{"formula": "AlCl3 adsorbed on Al/Ni-terminated NiAl(110) precovered with 8.5 CO per nm²", "case": "0.94 nm² cell", "xc": "rev-vdW-DF2", "remark": "this method missed its lab check on clean surfaces", "adsorption energy (negative if bound) [eV]": -0.67}
{"formula": "CO-precovered Mo(110) (10.7 CO per nm²) with adsorbed N2", "case": "supercell area of 1.12 nm²", "xc": "RPBE//rev-vdW-DF2", "remark": "the same calculation in rev-vdW-DF2 missed its lab check on clean surfaces; the layer rearranges into a higher form than its reference, and a lower one may exist", "adsorption energy (negative if bound) [eV]": 1.14, "change in adsorption energy from the clean surface (positive if weaker) [eV]": 1.91}
{"formula": "O3 adsorbed on Ru(0001) precovered with 1.3 chd per nm²", "case": "1.59 nm² cell, chd: 1,3-cyclohexadiene", "xc": "RPBE//rev-vdW-DF2", "remark": "the same calculation in rev-vdW-DF2 missed its lab check on clean surfaces; includes a transfer of charge that depends on the cell, and is probably overstated; an adsorbed state may be short-lived; only a state on top of the layer, and a chemisorbed one may have been missed; it may split as it lands; the search may have missed a lower arrangement of the layer", "adsorption energy (negative if bound) [eV]": -0.48}
{"formula": "Si2Cl6 adsorbed on Ni/Si-terminated NiSi(111) precovered with 1.9 dmap per nm²", "case": "1.54 nm² cell, dmap: 1-dimethylamino-2-propoxide", "xc": "r2SCAN+rVV10//rev-vdW-DF2", "remark": "the same calculation in rev-vdW-DF2 missed its lab check on clean surfaces; the layer has a lower arrangement that the search missed", "adsorption energy (negative if bound) [eV]": -0.58}
{"formula": "SiH2Cl2 on fluorinated rutile GeO2(110) (5.6 terminal F and 5.6 bridging F per nm²)", "case": "molecularly adsorbed at 0.93 per nm²", "xc": "HSE06-D3//r2SCAN+rVV10", "remark": "not checked against measurements; depends on the slab's thickness; at best metastable, as a reacted form is lower in r2SCAN+rVV10", "adsorption energy (negative if bound) [eV]": -0.42}
{"formula": "CH3* on Si-terminated PtSi(011) (b < a < c) at a preadsorbed Pt coverage of 17.7 nm⁻²", "case": "supercell area of 1.58 nm²", "xc": "optB88-vdW//rev-vdW-DF2", "remark": "the same calculation in rev-vdW-DF2 missed its lab check on clean surfaces", "adsorption energy (negative if bound) [eV]": -2.18, "change in adsorption energy from the clean surface (positive if weaker) [eV]": 0.82}
{"formula": "SiH3CH3 adsorbed on Si-terminated CoSi2(111) precovered with 0.7 iPr-dad per nm²", "case": "1.49 nm² cell, iPr-dad: 1,4-diisopropyl-1,4-diazabutadiene", "xc": "rev-vdW-DF2", "remark": "this method missed its lab check on clean surfaces", "adsorption energy (negative if bound) [eV]": -0.37}
{"formula": "SiMe3Cl adsorbed on bare tetragonal SrTiO3(001), TiO2-ended", "case": "molecularly adsorbed at 0.83 per nm²", "xc": "r2SCAN+rVV10", "remark": "not checked against measurements; the real surface's reconstruction is left out; at best metastable, as a reacted form is lower in r2SCAN+rVV10", "adsorption energy (negative if bound) [eV]": -0.81}
{"formula": "HI adsorbed on an aluminum-terminated RuAl(100) slab precovered with 13.0 oxygen atoms per nm²", "case": "supercell area of 1.07 nm²", "xc": "r2SCAN+rVV10//rev-vdW-DF2", "remark": "the same calculation in rev-vdW-DF2 missed its lab check on clean surfaces; the surface itself rearranges; the layer rearranges into a lower form than its reference; the layer has a lower arrangement that the search missed; may include a further rebuilding of the surface", "adsorption energy (negative if bound) [eV]": -0.41, "change in adsorption energy from the clean surface (positive if weaker) [eV]": -0.06}
{"formula": "EtCpH adsorbed on Al-terminated Ni2Al3(10-11)", "case": "EtCpH: 1-ethylcyclopentadiene", "xc": "optB88-vdW//rev-vdW-DF2", "remark": "the same calculation in rev-vdW-DF2 missed its lab check", "adsorption energy (negative if bound) [eV]": -2.05, "formation energy (against CH4(g) and H2(g)) [eV]": 5.03}
{"formula": "CoCp(CO)2 adsorbed on GaN(0001), with OH on three in four of the top Ga atoms and H2O on the rest", "case": "molecularly adsorbed at 0.95 per nm²", "xc": "rev-vdW-DF2//r2SCAN+rVV10", "remark": "not checked against measurements; the slab has an unscreened polarization field; the surface is metastable, as it has a lower form", "adsorption energy (negative if bound) [eV]": -0.53}
{"formula": "RuO4 adsorbed on Ru/Si-terminated CsCl-type RuSi(110) precovered with 12.3 O per nm²", "case": "supercell area of 0.97 nm²", "xc": "RPBE//rev-vdW-DF2", "remark": "the same calculation in rev-vdW-DF2 missed its lab check on clean surfaces; the surface itself rearranges; the layer rearranges into a higher form than its reference, and a lower one may exist; an adsorbed state may be short-lived; the layer has a lower arrangement that the search missed; the search may have missed a lower arrangement of the layer; may include a further rebuilding of the surface", "adsorption energy (negative if bound) [eV]": -2.01, "change in adsorption energy from the clean surface (positive if weaker) [eV]": 1.14}